Computed values

SrCaAg3 (Cmcm); DFT-r2SCAN; Drude plasma frequency: 4.45 eV; rms electron group velocity at EF: 6.62 ×10⁵ m/s; bulk resistivity × electron mean free path: 17.5 ×10⁻¹⁶ Ω m²; minimum plasma frequency: 3.86 eV; largest intraband plasma frequency: 5.10 eV; electrical resistivity times electron mean free path (ρ·λ) for transport along the best axis: 13.3 ×10⁻¹⁶ Ω m²
SnInMn4C2 (P-6m2, no. 187); DFT-r2SCAN; Drude plasma frequency: 3.20 eV; rms electron group velocity at EF: 3.78 ×10⁵ m/s; bulk resistivity × electron mean free path: 21.5 ×10⁻¹⁶ Ω m²; minimum plasma frequency: 1.26 eV; largest intraband plasma frequency: 3.81 eV; electrical resistivity times electron mean free path (ρ·λ) for transport along the best axis: 15.6 ×10⁻¹⁶ Ω m²
Pt5TaTi2 (Ibam, no. 72); DFT-r2SCAN; Drude plasma frequency: 2.40 eV; rms electron group velocity at EF: 2.96 ×10⁵ m/s; bulk resistivity × electron mean free path: 27.7 ×10⁻¹⁶ Ω m²; minimum plasma frequency: 2.05 eV; largest intraband plasma frequency: 2.74 eV; electrical resistivity times electron mean free path (ρ·λ) for transport along the best axis: 21.0 ×10⁻¹⁶ Ω m²
In4Pt4Sr3 (Immm, no. 71); DFT-r2SCAN; Drude plasma frequency: 3.85 eV; rms electron group velocity at EF: 5.71 ×10⁵ m/s; bulk resistivity × electron mean free path: 20.0 ×10⁻¹⁶ Ω m²; minimum plasma frequency: 3.29 eV; largest intraband plasma frequency: 4.37 eV; electrical resistivity times electron mean free path (ρ·λ) for transport along the best axis: 14.8 ×10⁻¹⁶ Ω m²
CaLa3Ir8 (R3m); DFT-r2SCAN; Drude plasma frequency: 2.61 eV; rms electron group velocity at EF: 2.49 ×10⁵ m/s; bulk resistivity × electron mean free path: 19.5 ×10⁻¹⁶ Ω m²; minimum plasma frequency: 2.44 eV; largest intraband plasma frequency: 2.70 eV; electrical resistivity times electron mean free path (ρ·λ) for transport along the best axis: 18.3 ×10⁻¹⁶ Ω m²
RuCoZr2 (Fm-3m, no. 225); DFT-r2SCAN; Drude plasma frequency: 4.21 eV; rms electron group velocity at EF: 5.14 ×10⁵ m/s; bulk resistivity × electron mean free path: 14.9 ×10⁻¹⁶ Ω m²; current spin polarisation P: 51 %
L21 GaTiCo2; DFT-r2SCAN; Drude plasma frequency: 3.79 eV; rms electron group velocity at EF: 5.18 ×10⁵ m/s; bulk resistivity × electron mean free path: 18.1 ×10⁻¹⁶ Ω m²
Y4SiPTe2 (P2/m, no. 10); r²SCAN+rVV10; Drude plasma frequency: 3.41 eV; rms electron group velocity at EF: 6.44 ×10⁵ m/s; bulk resistivity × electron mean free path: 28.2 ×10⁻¹⁶ Ω m²; minimum plasma frequency: 2.83 eV; largest intraband plasma frequency: 3.70 eV; electrical resistivity times electron mean free path (ρ·λ) for transport along the best axis: 24.6 ×10⁻¹⁶ Ω m²
Mg2Sc6N (Fm-3m, no. 225); DFT-r2SCAN; Drude plasma frequency: 1.81 eV; rms electron group velocity at EF: 2.00 ×10⁵ m/s; bulk resistivity × electron mean free path: 31.6 ×10⁻¹⁶ Ω m²
Co5Cr (C2/m, no. 12); DFT-r2SCAN; Drude plasma frequency: 4.89 eV; rms electron group velocity at EF: 3.23 ×10⁵ m/s; bulk resistivity × electron mean free path: 7.65 ×10⁻¹⁶ Ω m²; minimum plasma frequency: 4.32 eV; largest intraband plasma frequency: 5.22 eV; electrical resistivity times electron mean free path (ρ·λ) for transport along the best axis: 6.58 ×10⁻¹⁶ Ω m²
Al9Rh2La3 (Immm, no. 71); DFT-r2SCAN; Drude plasma frequency: 2.54 eV; rms electron group velocity at EF: 3.63 ×10⁵ m/s; bulk resistivity × electron mean free path: 30.7 ×10⁻¹⁶ Ω m²; minimum plasma frequency: 2.31 eV; largest intraband plasma frequency: 2.94 eV; electrical resistivity times electron mean free path (ρ·λ) for transport along the best axis: 23.8 ×10⁻¹⁶ Ω m²
Ga3In2Sr3 (Cmcm, no. 63); DFT-r2SCAN; Drude plasma frequency: 2.51 eV; rms electron group velocity at EF: 4.78 ×10⁵ m/s; bulk resistivity × electron mean free path: 38.5 ×10⁻¹⁶ Ω m²; minimum plasma frequency: 1.81 eV; largest intraband plasma frequency: 3.27 eV; electrical resistivity times electron mean free path (ρ·λ) for transport along the best axis: 22.9 ×10⁻¹⁶ Ω m²
Sc2IrPt3Si4 (P-4m2); DFT-r2SCAN; Drude plasma frequency: 4.37 eV; rms electron group velocity at EF: 5.66 ×10⁵ m/s; bulk resistivity × electron mean free path: 15.1 ×10⁻¹⁶ Ω m²; minimum plasma frequency: 4.27 eV; largest intraband plasma frequency: 4.57 eV; electrical resistivity times electron mean free path (ρ·λ) for transport along the best axis: 14.7 ×10⁻¹⁶ Ω m²
Sr3Si4 (Immm, no. 71); DFT-r2SCAN; Drude plasma frequency: 3.13 eV; rms electron group velocity at EF: 4.36 ×10⁵ m/s; bulk resistivity × electron mean free path: 23.8 ×10⁻¹⁶ Ω m²; minimum plasma frequency: 2.11 eV; largest intraband plasma frequency: 4.47 eV; electrical resistivity times electron mean free path (ρ·λ) for transport along the best axis: 13.0 ×10⁻¹⁶ Ω m²
Sc5Mo (Cm); DFT-r2SCAN; Drude plasma frequency: 0.88 eV; rms electron group velocity at EF: 1.05 ×10⁵ m/s; bulk resistivity × electron mean free path: 72.4 ×10⁻¹⁶ Ω m²; minimum plasma frequency: 0.62 eV; largest intraband plasma frequency: 1.06 eV; electrical resistivity times electron mean free path (ρ·λ) for transport along the best axis: 53.0 ×10⁻¹⁶ Ω m²
La2MnAgN (P4/mmm); DFT-r2SCAN; Drude plasma frequency: 3.05 eV; rms electron group velocity at EF: 3.15 ×10⁵ m/s; bulk resistivity × electron mean free path: 18.2 ×10⁻¹⁶ Ω m²; minimum plasma frequency: 2.87 eV; largest intraband plasma frequency: 3.13 eV; electrical resistivity times electron mean free path (ρ·λ) for transport along the best axis: 16.7 ×10⁻¹⁶ Ω m²
Al2ZnNi4Y (R-3m, no. 166); DFT-r2SCAN; Drude plasma frequency: 4.70 eV; rms electron group velocity at EF: 4.80 ×10⁵ m/s; bulk resistivity × electron mean free path: 11.6 ×10⁻¹⁶ Ω m²; minimum plasma frequency: 3.69 eV; largest intraband plasma frequency: 5.13 eV; electrical resistivity times electron mean free path (ρ·λ) for transport along the best axis: 9.47 ×10⁻¹⁶ Ω m²
Ti6MnSn2 (P-62m); DFT-r2SCAN; Drude plasma frequency: 1.58 eV; rms electron group velocity at EF: 1.61 ×10⁵ m/s; bulk resistivity × electron mean free path: 34.1 ×10⁻¹⁶ Ω m²; minimum plasma frequency: 1.41 eV; largest intraband plasma frequency: 1.88 eV; electrical resistivity times electron mean free path (ρ·λ) for transport along the best axis: 28.0 ×10⁻¹⁶ Ω m²
Bi2InPt2 (P21/m, no. 11); DFT-r2SCAN; Drude plasma frequency: 3.96 eV; rms electron group velocity at EF: 6.47 ×10⁵ m/s; bulk resistivity × electron mean free path: 21.2 ×10⁻¹⁶ Ω m²; minimum plasma frequency: 3.08 eV; largest intraband plasma frequency: 4.88 eV; electrical resistivity times electron mean free path (ρ·λ) for transport along the best axis: 13.9 ×10⁻¹⁶ Ω m²
Zn11Ba (I41/amd, no. 141); DFT-r2SCAN; Drude plasma frequency: 3.93 eV; rms electron group velocity at EF: 7.35 ×10⁵ m/s; bulk resistivity × electron mean free path: 25.4 ×10⁻¹⁶ Ω m²; minimum plasma frequency: 3.61 eV; largest intraband plasma frequency: 4.08 eV; electrical resistivity times electron mean free path (ρ·λ) for transport along the best axis: 23.6 ×10⁻¹⁶ Ω m²
InY3S (Cmcm, no. 63); r²SCAN+rVV10; Drude plasma frequency: 2.67 eV; rms electron group velocity at EF: 3.76 ×10⁵ m/s; bulk resistivity × electron mean free path: 28.3 ×10⁻¹⁶ Ω m²; minimum plasma frequency: 0.91 eV; largest intraband plasma frequency: 4.13 eV; electrical resistivity times electron mean free path (ρ·λ) for transport along the best axis: 12.8 ×10⁻¹⁶ Ω m²
YPdAu2 (Pmmn); DFT-r2SCAN; Drude plasma frequency: 4.93 eV; rms electron group velocity at EF: 7.19 ×10⁵ m/s; bulk resistivity × electron mean free path: 15.7 ×10⁻¹⁶ Ω m²; minimum plasma frequency: 3.97 eV; largest intraband plasma frequency: 5.45 eV; electrical resistivity times electron mean free path (ρ·λ) for transport along the best axis: 12.8 ×10⁻¹⁶ Ω m²
ZnMgSr3 (Cmcm, no. 63); DFT-r2SCAN; Drude plasma frequency: 3.32 eV; rms electron group velocity at EF: 4.39 ×10⁵ m/s; bulk resistivity × electron mean free path: 21.4 ×10⁻¹⁶ Ω m²; minimum plasma frequency: 2.79 eV; largest intraband plasma frequency: 3.58 eV; electrical resistivity times electron mean free path (ρ·λ) for transport along the best axis: 18.7 ×10⁻¹⁶ Ω m²
Au3Pd2Ca4 (P-3m1, no. 164); DFT-r2SCAN; Drude plasma frequency: 3.80 eV; rms electron group velocity at EF: 5.82 ×10⁵ m/s; bulk resistivity × electron mean free path: 20.8 ×10⁻¹⁶ Ω m²; minimum plasma frequency: 3.67 eV; largest intraband plasma frequency: 3.87 eV; electrical resistivity times electron mean free path (ρ·λ) for transport along the best axis: 19.9 ×10⁻¹⁶ Ω m²
Ga3Co4Sc (P4/mmm, no. 123); DFT-r2SCAN; Drude plasma frequency: 3.74 eV; rms electron group velocity at EF: 4.58 ×10⁵ m/s; bulk resistivity × electron mean free path: 16.8 ×10⁻¹⁶ Ω m²; minimum plasma frequency: 2.18 eV; largest intraband plasma frequency: 4.32 eV; electrical resistivity times electron mean free path (ρ·λ) for transport along the best axis: 13.0 ×10⁻¹⁶ Ω m²
MoICl3 (Cc, no. 9); r²SCAN+U+rVV10; Drude plasma frequency: 0.45 eV; rms electron group velocity at EF: 1.37 ×10⁵ m/s; bulk resistivity × electron mean free path: 349 ×10⁻¹⁶ Ω m²; minimum plasma frequency: 0.37 eV; largest intraband plasma frequency: 0.52 eV; electrical resistivity times electron mean free path (ρ·λ) for transport along the best axis: 278 ×10⁻¹⁶ Ω m²
Sn2CaBa (Cmcm, no. 63); DFT-r2SCAN; Drude plasma frequency: 1.77 eV; rms electron group velocity at EF: 3.61 ×10⁵ m/s; bulk resistivity × electron mean free path: 59.7 ×10⁻¹⁶ Ω m²; minimum plasma frequency: 1.58 eV; largest intraband plasma frequency: 1.96 eV; electrical resistivity times electron mean free path (ρ·λ) for transport along the best axis: 50.4 ×10⁻¹⁶ Ω m²
Ga6Ag8Mg (R-3, no. 148); DFT-r2SCAN; Drude plasma frequency: 5.31 eV; rms electron group velocity at EF: 8.00 ×10⁵ m/s; bulk resistivity × electron mean free path: 14.7 ×10⁻¹⁶ Ω m²; minimum plasma frequency: 5.11 eV; largest intraband plasma frequency: 5.41 eV; electrical resistivity times electron mean free path (ρ·λ) for transport along the best axis: 14.3 ×10⁻¹⁶ Ω m²
V3RuIr2 (P4/mmm); DFT-r2SCAN; Drude plasma frequency: 5.78 eV; rms electron group velocity at EF: 4.55 ×10⁵ m/s; bulk resistivity × electron mean free path: 7.18 ×10⁻¹⁶ Ω m²; minimum plasma frequency: 4.18 eV; largest intraband plasma frequency: 6.43 eV; electrical resistivity times electron mean free path (ρ·λ) for transport along the best axis: 5.63 ×10⁻¹⁶ Ω m²
Tc2TaHf (Fm-3m, no. 225); DFT-r2SCAN; Drude plasma frequency: 6.32 eV; rms electron group velocity at EF: 5.32 ×10⁵ m/s; bulk resistivity × electron mean free path: 7.99 ×10⁻¹⁶ Ω m²
ZrScY2Sb2 (Immm, no. 71); r²SCAN+rVV10; Drude plasma frequency: 2.27 eV; rms electron group velocity at EF: 2.59 ×10⁵ m/s; bulk resistivity × electron mean free path: 27.2 ×10⁻¹⁶ Ω m²; minimum plasma frequency: 1.94 eV; largest intraband plasma frequency: 2.49 eV; electrical resistivity times electron mean free path (ρ·λ) for transport along the best axis: 22.9 ×10⁻¹⁶ Ω m²
La2ScNiIr2Sn3 (Amm2); DFT-r2SCAN; Drude plasma frequency: 2.73 eV; rms electron group velocity at EF: 3.68 ×10⁵ m/s; bulk resistivity × electron mean free path: 26.1 ×10⁻¹⁶ Ω m²; minimum plasma frequency: 2.30 eV; largest intraband plasma frequency: 3.41 eV; electrical resistivity times electron mean free path (ρ·λ) for transport along the best axis: 18.1 ×10⁻¹⁶ Ω m²